First-principles data

1. reactant complex of the gas-phase reaction Ru(tmm)(CO)2 + HOSiH2OSiH2OH → RuH(OSiH2OSiH2OH)(tmm)(CO)2, singlet; second reactant: a molecular model of a pair of neighbouring silanols; surface modeled: silica; tmm: trimethylenemethane: ωB97M-V//ωB97X-D3(BJ) (remark: not checked against measurements) enthalpy change from the free reactants at 298 K -129.0 kJ mol⁻¹
2. Si(CH3)3(OCH3)···Si(O)(OSiH3)3 reactant complex on the gas-phase pathway to Si(CH2)(CH3)2(OCH3) + Si(OH)(OSiH3)3, doublet; second reactant: a molecular model of a non-bridging oxygen, which is an Si-O radical; surface modeled: silica: PBE0-D3(BJ)//ωB97X-D3(BJ) (remark: not checked against measurements) enthalpy change from the free reactants at 298 K -39.3 kJ mol⁻¹
3. intermediate in the gas-phase ligand metathesis ZrCl4 + AlH3 → ZrHCl3 + AlH2Cl, in the singlet state, with the new bonds and those yet to be cleaved: ωB97M-V//ωB97X-D3(BJ) (remark: not checked against measurements) enthalpy change from the free reactants at 298 K -101.5 kJ mol⁻¹
4. reactant complex of the gas-phase abstraction Pt(MeCp)(CH3)3 + H → Pt(MeCp)(CH2)(CH3)2 + H2, multiplicity = 2: ωB97M-V//ωB97X-D3(BJ) (remark: not checked against measurements) enthalpy change from the free reactants at 298 K 1.1 kJ mol⁻¹
5. pre-reactive complex for the silylation reaction RhCl3 + Si2H6 → Rh(SiH3)Cl2 + SiH3Cl in the gas phase, in the singlet electronic state: PW6B95-D3(BJ)//ωB97X-D3(BJ) (remark: not checked against measurements; a ground state's spin is unsure) enthalpy change from the free reactants at 298 K -108.5 kJ mol⁻¹
6. product complex in the GaF2 + SiH3F abstraction channel of the gas-phase GaF3 + SiH3 reaction, multiplicity = 2: PBE0-D3(BJ)//ωB97X-D3(BJ) (remark: not checked against measurements) enthalpy change from the free reactants at 298 K -143.3 kJ mol⁻¹
7. product-side complex on the gas-phase pathway from CH3CH2OH + Si(O)(OSiH3)3 to CH3CHOH + Si(OH)(OSiH3)3, doublet; second reactant: a molecular model of a non-bridging oxygen, which is an Si-O radical; surface modeled: silica: PBE0-D3(BJ)//ωB97X-D3(BJ) (remark: not checked against measurements) enthalpy change from the free reactants at 298 K -151.9 kJ mol⁻¹
8. post-reactive complex for InF3 + AlH3 → InHF2 + AlH2F (ligand exchange, gas phase), in the singlet electronic state: PW6B95-D3(BJ)//ωB97X-D3(BJ) (remark: not checked against measurements) enthalpy change from the free reactants at 298 K -378.8 kJ mol⁻¹
9. reactant complex for gas-phase oxidative addition of NH3 to Co(CO)2(NO) to give CoH(NH2)(CO)2(NO), in the singlet electronic state: ωB97M-V//ωB97X-D3(BJ) (remark: not checked against measurements; spin-contaminated) enthalpy change from the free reactants at 298 K -88.5 kJ mol⁻¹
10. reactant complex (RC) for the ligand-exchange reaction WCl6 + AlH3 → WHCl5 + AlH2Cl in the gas phase, in the singlet electronic state: PBE0-D3(BJ)//ωB97X-D3(BJ) (remark: not checked against measurements) enthalpy change from the free reactants at 298 K -35.9 kJ mol⁻¹
11. encounter complex of MoF6 and (CH3)3CNH2 in the gas-phase protolysis yielding Mo((CH3)3CNH)F5 and HF, in the singlet electronic state: r2SCAN-D4//ωB97X-D3(BJ) (remark: not checked against measurements) enthalpy change from the free reactants at 298 K -63.6 kJ mol⁻¹
12. post-reactive complex for GeCl4 + Zn(C2H5)2 → GeCl3CH2CH3 + Zn(C2H5)Cl (ligand exchange, gas phase), in the singlet electronic state: PBE0-D3(BJ)//ωB97X-D3(BJ) (remark: not checked against measurements) enthalpy change from the free reactants at 298 K -153.4 kJ mol⁻¹
13. reactant complex of the gas-phase reaction HfCl4 + cyclo[NHSiH2NHSiH2] → Hf(cyclo[NSiH2NHSiH2])Cl3 + HCl, singlet; second reactant: a molecular model of a silazane ring of two Si; surface modeled: silicon nitride: ωB97M-V//ωB97X-D3(BJ) (remark: not checked against measurements; a structure keeps a stray imaginary mode) enthalpy change from the free reactants at 298 K -90.3 kJ mol⁻¹
14. intermediate of the gas-phase reaction SiCl(CH3)3 + Si(NH2)(OSiH3)3 → Si(CH3)3(NH2) + SiCl(OSiH3)3, singlet, whose only reacting bonds are the old Si-N and the new Si-N; second reactant: a molecular model of an amino group on oxide; surface modeled: silicon oxynitride: PW6B95-D3(BJ)//ωB97X-D3(BJ) (remark: not checked against measurements) enthalpy change from the free reactants at 298 K 15.1 kJ mol⁻¹
15. intermediate in the gas-phase ligand metathesis NbCl5 + BH3 → NbHCl4 + BH2Cl, in the singlet state, with the new bonds and those yet to be cleaved: ωB97M-V//ωB97X-D3(BJ) (remark: not checked against measurements) enthalpy change from the free reactants at 298 K -72.6 kJ mol⁻¹
16. reactant complex (RC) for the ligand-exchange reaction Nb(CH3)3Cl2 + AlH3 → NbH(CH3)2Cl2 + AlH2(CH3) in the gas phase, in the singlet electronic state: PBE0-D3(BJ)//ωB97X-D3(BJ) (remark: not checked against measurements) enthalpy change from the free reactants at 298 K -108.6 kJ mol⁻¹